Simulation summary

Sn3Sr5 in Fmmm, neutral Sr vacancy (5-fold site), 32-atom host supercell by BEEF-vdW => largest single-site spin moment (m_max) 0.128 μB
Pb3MgS3Se(010) surface in Cm, 6.1 Å thick film by DFT (r2SCAN) => computed band gap 0.8 eV
GaInAu3Sb, film, in (100) orientation,, approximately 8 Å thick, indexed in the unit cell of the ordered structure by DFT-PBEsol => electron work function 4.4 eV
BiPd6Ca in P4/mmm, Sc dopant on a Ca site, substitution level 1/4 by DFT-PBEsol => cell parameter a 4.045 angstrom, c 8.065 angstrom, average bond length at the dopant site (12 nearest neighbors) 2.811 angstrom, relative change in mean atomic volume -1.007 %
CoYbO3(001) surface in Pnma, 10.0 Å thick film by TASK (remark: 4f levels left out) => computed E_g^dir 0.763 eV
Mg3InO in Pm-3m by DFT (LDA) => density of states N(E) averaged over approximately E_F ± 0.4 eV 0.307 states/eV per atom
AlAgLa4 in P4/mmm, neutral La vacancy (next to 1 Ag, 4 Al and 9 La), 24-atom host supercell by hybrid DFT (HSE06) => density of states N(E) averaged over approximately E_F ± 0.4 eV 0.794 states/eV per atom
Sn4Ni2Ca3 in C2/m by DFT-PBEsol => computed band gap 0.0 eV
Ga6Ti in P63/mmc by EV93 => density of states N(E) averaged over approximately E_F ± 0.4 eV 0.387 states/eV per atom
BSeS in P-1, As dopant on a Se site, substitution level 1/12 by rVV10 => net spin magnetic moment per cell 1 μB, largest single-site spin moment (m_max) 0.178 μB
TaSi2C3(010) surface in Cmc21, 8.5 Å thick film by HSE12s => computed band gap 0.0 eV
NbZrHf2S8 in P-3m1, P dopant on a S site (site 1 of 4), substitution level 1/24 by r2SCAN+SOC => density of states N(E) averaged over approximately E_F ± 0.4 eV 0.276 states/eV per atom
Nb3TeCl7 in P-3m1, ultrathin sheet, layer count 2 by vdW-DF2 => E_vac − E_CBM 4.8 eV
ZnPt5Ti4 in P4/mmm by SevenNet-l3i5 (machine-learned potential) => modulus of rigidity (Hill average) 39.00 GPa, Hill Young's modulus E_H 108.2 GPa, second-order elastic constant C11 194.8 GPa, second-order elastic constant C12 147.4 GPa, second-order elastic constant C13 137.3 GPa, second-order elastic constant C33 212.5 GPa
NbTaC2 in P4/mmm by DFT (LDA) (remark: doubtful: it includes the strain energy of another functional's geometry) => mixing energy relative to NbC and TaC in the Fm-3m structure -1.864 meV/atom
MnSc2TeO8 in Cmmm by r2SCAN+rVV10 => largest single-site spin moment (m_max) 2.639 μB
Al6Ni3Pt(11-20) surface in P3m1, 4.1 Å thick film by hybrid DFT (HSE06) (remark: doubtful: it includes the strain energy of another functional's geometry) => surface formation energy 1.8 J/m2
VAlO3 in P21/m, (100) surface, 19.6 Å film by vdW-DF2 (remark: not the ground state) => E_vac − E_CBM 4.7 eV
Mg7TiH16 in Fm-3m, neutral Ti-on-Mg antisite (site 2 of 2), 24-atom cell by DFT (r2SCAN) => mean outward relaxation of the nearest neighbours around the defect -0.082 angstrom, largest displacement of a host atom 0.089 angstrom
HfAu5 in C2/m, (100) surface, 8.8 Å film by DFT-PBEsol => computed band gap 0.0 eV
SnIn4Te5(110) surface in I4/mmm, 12.4 Å thick film by MACE-MPA-0 (machine-learned potential) => surface formation energy 0.1 J/m2
In2TeSe in Cm, sheet, 4 layers by rVV10 (remark: doubtful) => E_vac − E_CBM 4.7 eV
Bi12O6GeS11 in Cmm2 by DFT (LDA) (remark: doubtful: the moment doesn't fit the electron count, so bands are partly filled on this k-mesh) => largest single-site spin moment (m_max) 0.889 μB
Sn2Pb4S2TeSe3 in Amm2 by DFT-PBEsol => volume 28 A^3/atom